Simulation summary

Formula; Space group; Case; Functional; Remark; Result
amorphous SiO2 surface at a coverage of 4.1 OH per nm²; -; "C atom (in a molecule with no bond to the surface; bonded to 3 H and C) of intact adsorbed EtCOOH, adsorbate coverage of 0.69 per nm²"; r²SCAN ΔSCF on r²SCAN+rVV10 geometries; "not checked against measurements; one small patch, and a learned potential made the glass; the surface is metastable, as it has a lower form"; "core-level C 1s binding-energy shift (relative to C bonded to 3 H and C in gaseous EtCOOH) -0.96 eV; initial-state part of the C 1s shift (relative to C bonded to 3 H and C in gaseous EtCOOH) -0.09 eV; final-state (screening) part of the C 1s shift (relative to C bonded to 3 H and C in gaseous EtCOOH) -0.87 eV"
model 3 of the polar SiO2/4H-SiC interfaces; -; "C atom (bonded to 4 Si at 1.90 to 1.96 Å; 1.9 Å from the defect's centre; 1.2 Å into the 4H-SiC from the interface at the Si face (0001) of 4H-SiC) at a Si dangling bond (backed by three C) (charge 0; spin moment 1 μB; 0.7 Å into the 4H-SiC from the interface at the Si face (0001) of 4H-SiC) in a stack"; PBEsol ΔSCF on HSE06 geometries; "atoms' shifts narrowly missed their lab check; one small model of the interface; the mean of any spin-split line"; C 1s XPS peak shift toward higher binding energy relative to the mean line inside defect-free 4H-SiC 0.42 eV
α-Al2O3; R-3c; complex of C on the Al site and a H interstitial, charge 0, atom: C with 1 H at 1.04 Å and 3 O at 1.45 Å, part of the defect; PBEsol ΔSCF on r²SCAN geometries; "such values missed their lab check; less sure, as charge may have moved towards the hole"; C 1s binding energy minus that of carbon substituting for aluminum in charge state +1 -2.50 eV
pristine W(110); -; "C atom (bonded to 3 H and Si; one of 2 alike) of intact adsorbed SiMe2(NMe2)2, adsorbate coverage of 0.88 per nm²"; r²SCAN ΔSCF on r²SCAN+rVV10 geometries; "not checked against measurements; at best metastable, as a reacted form is lower"; "C 1s XPS chemical shift vs. C bonded to 3 H and Si in BDMADMS vapor with the adsorbate-free surface's work function added -0.03 eV; initial-state part of the C 1s shift (relative to C bonded to 3 H and Si in gaseous SiMe2(NMe2)2, after adding the adsorbate-free surface's work function) 2.24 eV; final-state (screening) part of the C 1s shift (relative to C bonded to 3 H and Si in gaseous SiMe2(NMe2)2, after adding the adsorbate-free surface's work function) -2.27 eV"
pristine Ru(0001); -; "C atom (bonded to H, 2 C and Zr; one of 5 alike) of intact adsorbed ZrCp(NMe2)3, adsorbate coverage of 0.99 per nm²"; RPBE ΔSCF on r²SCAN+rVV10 geometries; "not checked against measurements; the hole is probably overscreened in this small cell; a charge-transfer final state, so the main line may lie higher"; core-level C 1s binding-energy shift (relative to C bonded to H, 2 C and Zr in gaseous ZrCp(NMe2)3, after adding the adsorbate-free surface's work function) 0.20 eV
Mo(110) slab with a p(2×1) array of O adatoms in threefold-coordinated hollows (½ monolayer); -; "C atom (in C2H6N; bonded to 3 H and N; one of 2 alike) of the adsorbed product of the step Ti(NMe2)4 → Ti(NMe2)3* + NMe2*, adsorbate coverage of 0.89 per nm²"; RPBE ΔSCF on r²SCAN+rVV10 geometries; "not checked against measurements; the product may have lower forms"; C 1s binding energy shift with respect to C bound to 3 H and one N in gas-phase TDMAT (work function of the adsorbate-free surface added) -0.66 eV
hydroxylated m-HfO2(-111) with terminal and bridging OH coverages of 2.3 and 2.3 nm⁻²; -; "C atom (in C2H5Zn; bonded to 2 H, C and Zn) of the adsorbed product of the step O-H* + ZnEt2 → O-ZnEt* + C2H6, adsorbate coverage of 0.76 per nm²"; HSE06 ΔSCF on r²SCAN+rVV10 geometries; "not checked against measurements; the product may have lower forms"; core-level C 1s binding-energy shift (relative to C bonded to 2 H, C and Zn in gaseous ZnEt2) -0.80 eV
bare RuAl(110); -; "C atom (in C6H18N3Si; bonded to 3 H and N; one of 6 alike) of reacted SiH(NMe2)3 (split into C6H18N3Si (on Ru) and H (on Ru)), coverage 1.00 per nm²"; RPBE ΔSCF on r²SCAN+rVV10 geometries; "not checked against measurements; other products may be lower; the hole is probably overscreened in this small cell; a charge-transfer final state, so the main line may lie higher"; work-function-corrected C 1s BE shift (adsorbate-free surface Φ added) relative to C coordinated to 3 H and one N in tris(dimethylamino)silane (TDMAS) vapor -0.55 eV
bare Si(100) in the p(2×2) buckled-dimer reconstruction; -; "C atom (bonded to 3 H and C; one of 4 alike) of intact adsorbed Si(OEt)4, adsorbate coverage of 0.85 per nm²"; PBEsol ΔSCF on r²SCAN+rVV10 geometries; "not checked against measurements; at best metastable, as a reacted form is lower"; core-level C 1s binding-energy shift (relative to C bonded to 3 H and C in gaseous Si(OEt)4) -0.34 eV
bare TiN(100) surface; -; "C atom (bonded to 3 H and C; 4.3 Å above the adsorbate-free surface's top heavy atom) of intact adsorbed tBuCOOH, adsorbate coverage of 0.86 per nm²"; r²SCAN ΔSCF on r²SCAN+rVV10 geometries; "not checked against measurements; at best metastable, as a reacted form is lower; the hole is probably overscreened in this small cell; a charge-transfer final state, so the main line may lie higher"; "core-level C 1s binding-energy shift (relative to C bonded to 3 H and C in gaseous tBuCOOH, after adding the adsorbate-free surface's work function) -1.84 eV; final-state (screening) part of the C 1s shift (relative to C bonded to 3 H and C in gaseous tBuCOOH, after adding the adsorbate-free surface's work function) -1.38 eV"
pristine Ir(111); -; "C atom (in C2H6NSi; bonded to 3 H and N; one of 2 alike) of reacted SiH3(NMe2) (split into C2H6NSi (on Ir) and 3 × H (on Ir)), adsorbate coverage of 0.98 per nm²"; r²SCAN ΔSCF on r²SCAN+rVV10 geometries; "not checked against measurements; other products may be lower; the hole is probably overscreened in this small cell; a charge-transfer final state, so the main line may lie higher"; "core-level C 1s binding-energy shift (relative to C bonded to 3 H and N in gaseous SiH3(NMe2), after adding the adsorbate-free surface's work function) -0.03 eV; final-state (screening) part of the C 1s shift (relative to C bonded to 3 H and N in gaseous SiH3(NMe2), after adding the adsorbate-free surface's work function) -1.58 eV"
4H-SiC; P6_3mc; O interstitial, 4H polytype, charge 0, on the C site with 4 Si at 1.88 to 1.90 Å, atom: C with 1 O at 1.41 Å and 3 Si at 1.84 to 1.87 Å, 1.4 Å from the defect; PBEsol ΔSCF on r²SCAN geometries; such values missed their lab check; "C 1s core-level shift relative to the same site in the perfect crystal 0.94 eV; C 1s core-level binding energy shift relative to the average over C sites in the perfect crystal 0.91 eV"
bare monoclinic ZrO2(-111); -; "C atom (bonded to H and 2 C; one of 5 alike) of intact adsorbed aniline, coverage 0.75 per nm²"; HSE06 ΔSCF on r²SCAN+rVV10 geometries; not checked against measurements; core-level C 1s binding-energy shift (relative to C bonded to H and 2 C in gaseous aniline, 1.39 and 1.39 Å from its heavy neighbours) -0.04 eV
dimerized (100) surface of Si0.5Ge0.5 with (2×1) periodicity and one hydrogen atom adsorbed on each dimer atom; -; "C atom (in C5H9O2; bonded to H, O and 2 C) of reacted acetylacetone (enol) (turned into C5H9O2 (with H from the slab, on Si)), adsorbate coverage of 0.82 per nm²"; r²SCAN ΔSCF on r²SCAN+rVV10 geometries; "not checked against measurements; one random arrangement of the alloy; other products may be lower"; "shift in carbon 1s binding energy from that of carbon bonded to O and 2 C in gaseous acetylacetone at heavy-atom distances of 1.31, 1.38 and 1.49 Å -1.92 eV; initial-state part of the C 1s shift (relative to C bonded to O and 2 C in gaseous Hacac, 1.31, 1.38 and 1.49 Å from its heavy neighbours) -0.43 eV; final-state (screening) part of the C 1s shift (relative to C bonded to O and 2 C in gaseous Hacac, 1.31, 1.38 and 1.49 Å from its heavy neighbours) -1.49 eV"
clean C54 TiSi2(001) surface; -; "C atom (in C2H6In; bonded to 3 H and In, and to Ti of the surface) of reacted InMe3 (split into C2H6In (on Si and Ti) and CH3 (on Si)), adsorbate coverage of 0.64 per nm²"; r²SCAN ΔSCF on r²SCAN+rVV10 geometries; "not checked against measurements; the thin slab distorts; the surface is metastable, as it has a lower form; other products may be lower"; "C 1s core-level shift relative to C bonded to 3 H and In in gas-phase InMe3, with the work function of the adsorbate-free surface added -1.65 eV; initial-state part of the C 1s shift (relative to C bonded to 3 H and In in gaseous InMe3, after adding the adsorbate-free surface's work function) 0.86 eV; final-state (screening) part of the C 1s shift (relative to C bonded to 3 H and In in gaseous InMe3, after adding the adsorbate-free surface's work function) -2.51 eV"
bare NiSi(010), in the setting Pnma, whose b is the shortest axis; -; C atom (bonded to H, C and S, and to Si of the surface) of intact adsorbed thiophene, coverage 0.89 per nm²; r²SCAN ΔSCF on r²SCAN+rVV10 geometries; "not checked against measurements; the thin slab distorts; the surface is metastable, as it has a lower form"; "core-level C 1s binding-energy shift (relative to C bonded to H, C and S in gaseous thiophene, after adding the adsorbate-free surface's work function) -1.15 eV; initial-state part of the C 1s shift (relative to C bonded to H, C and S in gaseous thiophene, after adding the adsorbate-free surface's work function) 1.51 eV; final-state (screening) part of the C 1s shift (relative to C bonded to H, C and S in gaseous thiophene, after adding the adsorbate-free surface's work function) -2.66 eV"
diamond (C); -; complex of a Ge substitutional and a H interstitial, charge +1, atom: C with 3 C at 1.51 to 1.52 Å and 1 Ge at 1.77 Å, 1.8 Å from the defect; HSE06 ΔSCF on r²SCAN geometries; such values missed their lab check; C 1s core-level binding energy shift from the defect-free crystal -0.46 eV
bare NiAl(110) surface; -; C atom (bonded to 3 H and Al, and to Al of the surface) of intact adsorbed AlMe3, adsorbate coverage of 1.08 per nm²; PBEsol ΔSCF on r²SCAN+rVV10 geometries; not checked against measurements; C 1s core-level shift with respect to C bound to 3 H and Al in gaseous TMA, after addition of the adsorbate-free surface work function -1.25 eV
β-Si3N4(0001) with 6.0 NH2 and 6.0 NH per nm²; -; "C atom (in C5H15N2Si; bonded to 3 H and N; one of 4 alike) of the adsorbed product of the step N-H* + SiMe2(NMe2)2 → N-SiMe(NMe2)2* + CH4, coverage 0.67 per nm²"; r²SCAN ΔSCF on r²SCAN+rVV10 geometries; "not checked against measurements; the product may have lower forms"; "C 1s photoemission peak shift on the binding-energy scale, taking C coordinated to 3 H and one N in vapor-phase SiMe2(NMe2)2 as zero -1.17 eV; C 1s XPS binding energy shift due to initial-state effects, relative to C attached to 3 H and N in bis(dimethylamino)dimethylsilane (BDMADMS) vapor -0.19 eV; final-state effect on the carbon 1s binding energy shift measured from C with 3 H and one N as bonded neighbours in Me2Si(NMe2)2 vapour -0.98 eV"
pristine Rh(111); -; "C atom (bonded to O and 2 C, and to Rh of the surface; C-O 1.36 Å, C-C 1.47 to 1.51 Å, C-surface Rh 2.16 Å) of intact adsorbed acetylacetone (enol), adsorbate coverage of 1.01 per nm²"; RPBE ΔSCF on r²SCAN+rVV10 geometries; not checked against measurements; core-level C 1s binding-energy shift (relative to C bonded to O and 2 C in gaseous Hacac, 1.25, 1.43 and 1.50 Å from its heavy neighbours, after adding the adsorbate-free surface's work function) -2.48 eV